[HSE06 (CP2K, on relaxed structures)] Si hopping along Si⁰-Si¹⁺-O at a Si(110)/SiO2 interface, model B (entry 30: Si-Si 2.34 Å, Si-O-Si 133°): formation energy (reference: atom in c-Si) = 3.57 eV